First-principles data

Ti_V in Mg2VRh5B2 (magnesium vanadium rhodium boride) (space group P4/mbm) (substituted fraction x = 1/4) was studied in DFT (PBEsol) (remark: doubtful), where its total magnetization of the cell equals 0.816 Bohr magnetons. Within HSE06 hybrid DFT, Ag8Al3 (space group C2/m) is found to have a N(E) within ~0.4 eV of E_F of 0.228 states/eV per atom. La3Al2Sn2 (space group Immm) was studied in r2SCAN meta-GGA, where its cell volume per atom equals 29.4 A^3/atom. Within WC, Cu_Au in hcp gold (substituted fraction x = 1/36) (remark: doubtful) is found to have a N(E) within ~0.4 eV of E_F of 0.316 states/eV per atom. Within r2SCAN meta-GGA, LiMgSc8Ag2Zn4 (space group P2/m) is found to have a crystal density of 4.583 g cm⁻³, an average nearest-neighbor distance of 2.888 Å, a unit-cell edge length a of 8.326 Å, a cell length b of 4.800 Å, a length of lattice vector c of 8.349 Å and an interaxial angle β in the conventional cell of 109.5 degrees. Within HSEsol, In2TiF6 (indium titanium fluoride) (space group C2/m) is found to have a computed band gap of 2.25 eV. Within v2-sregTM, Mn_Ni (site 1 of 4) in intermetallic Fe4Pt3Ni7 (space group P4/mmm) (with 14.3% manganese) is found to have a N(E) within ~0.4 eV of E_F of 0.962 states/eV per atom, a spin polarization ratio near the Fermi energy of -35.98 %, a total magnetization of the cell of 18.77 Bohr magnetons and a largest atomic spin magnetic moment of 3.043 Bohr magnetons. Within DFT-LDA, the (100) surface of La3Ni2Ge2 (lanthanum nickel germanide) (space group Immm) (slab thickness = 8.5 Å) (remark: doubtful: it includes the strain energy of another functional's geometry) is found to have a specific surface energy of 1.26 J/m^2. Within r2SCAN meta-GGA, Sc substituting for Y in CaYRh4Ge4 (space group P4/mmm) (1 in 4) is found to have a unit-cell edge length a of 4.119 Å, a length of lattice vector c of 10.32 Å, an average distance from the impurity site to the 16 nearest atoms of 3.211 Å and an atomic volume change ΔΩ/Ω_0 of -0.618 %. CsMnF4 (cesium manganese fluoride) (space group P4/n) was studied in PBEsol+DMFT, where its highest long-lived on-site d-electron moment in the paramagnetic (PM) phase equals 3.924 Bohr magnetons and its largest instantaneous d-shell magnetic moment equals 3.975 Bohr magnetons. intermetallic WMo2Ru3 (space group P-6m2) was studied in r²SCAN+SOC, where its formation energy per atom equals 0.11 eV atom⁻¹. intermetallic Rh2In2Sn (space group P4/mbm) was studied in BEEF-vdW, where its N(E) within ~0.4 eV of E_F equals 0.472 states/eV per atom. Within HSE06 hybrid DFT, PdPt4Ag3 (space group Amm2) is found to have a computed band gap of 0.00 eV. Within PET-MAD-S 1.6 (machine-learned potential), In4BNP4 (space group Cm) is found to have a bulk elastic modulus of 81 GPa. Within DFT (PBEsol), the (110) surface of intermetallic YScAuAg (space group P4mm) (slab thickness = 9.7 Å) is found to have a N(E) within ~0.2 eV of E_F of 0.901 states/eV per atom. intermetallic Hf2FeCo6 (space group C2/m) was studied in r2SCAN meta-GGA, where its unit-cell edge length a equals 4.743 Å, its cell length b equals 8.068 Å, its length of lattice vector c equals 6.298 Å, its crystal density equals 10.96 g cm⁻³, its average nearest-neighbor distance equals 2.464 Å and its interaxial angle β in the conventional cell equals 105.5 degrees. Within DFT-LDA, Pd_Ti in lithium niobate-type magnesium metatitanate (substituted fraction x = 1/8) is found to have a computed widest gap in the density of states around E_F of 1.715 eV and a computed highest occupied to lowest unoccupied eigenvalue gap of 1.715 eV. When undoped MgTiO3 (geikielite, R-3) is measured, the band gap is 3.7 eV. Within DFT (PBEsol), the (110) surface of intermetallic Ni2AgCu5 (space group Pmm2) (slab thickness = 8.3 Å) is found to have a N(E) within ~0.2 eV of E_F of 0.582 states/eV per atom. Within r2SCAN meta-GGA, Rb3KNa2Li2Te4 (space group Fmm2) is found to have a formation energy per atom of -1.22 eV atom⁻¹. V_Zr^0 in zirconium sulfocarbide MAX phase (32-atom cell, chemical potentials of the pure elements) was studied in r2SCAN meta-GGA, where its E_form equals 4.49 eV. V_As^0 (4-fold site) in Ba2Ag4BiAs3 (barium silver bismuth arsenide) (space group P-4m2) (30-atom supercell) was studied in HSE06 hybrid DFT, where its N(E) within ~0.4 eV of E_F equals 0.222 states/eV per atom. Within rVV10, an atomically thin sheet of InGaSSe (space group P3m1) (layer number N = 1) is found to have an electron effective mass of 0.19 m0. Within r2SCAN meta-GGA, Hg_Ca^0 in SrCaHgP2 (strontium calcium mercury phosphide) (space group Cmc2_1) (30-atom supercell) is found to have a computed widest gap in the density of states around E_F of 0.785 eV and a computed highest occupied to lowest unoccupied eigenvalue gap of 0.785 eV. Within r2SCAN meta-GGA, V_Yb^0 in YbMgGe (ytterbium magnesium germanide) (space group Pnma) (24-atom supercell) (remark: doubtful) is found to have a N(E) within ~0.4 eV of E_F of 4.646 states/eV per atom.